We ran HSE06 hybrid DFT on the N vacancy next to substitutional Ca on the Ga site (V_N–Ca_Ga) in wurtzite gallium mononitride (space group No. 186) (charge +1, spin 1/2, about Cs symmetry, nucleus: Ga with 4 N at 1.93 to 1.99 Å, 3.04 Å from the atom with the most spin, mean of 2 alike) and found that its C_Q(⁶⁹Ga) is 13.1 MHz, its EFG asymmetry parameter η is 0.42, its net unpaired spin inside the atomic Voronoi polyhedron is 0.004 electrons, its s-orbital spin population in the atom's PAW sphere is 0.002 electrons, its l = 1 component of the spin population in the atom's PAW sphere is 0.002 electrons and its atomic d spin population ρ_d (PAW sphere) is 0.001 electrons.

We ran DD-PBE0 on HSE06 geometries on substitutional Zn on the Ga site next to substitutional Al on the Ga site (Zn_Ga–Al_Ga) in beta-gallium sesquioxide (charge +1, spin 1, on the Ga site with 4 O at a mean 1.84 Å and the Ga site with 6 O at a mean 2.00 Å, about C1 symmetry, nucleus: Ga with 4 O at 1.82 to 1.92 Å, 1.92 Å from the atom with the most spin) and found that its C_Q(⁶⁹Ga) is 31.6 MHz and its net unpaired spin inside the atomic Voronoi polyhedron is -0.006 electrons.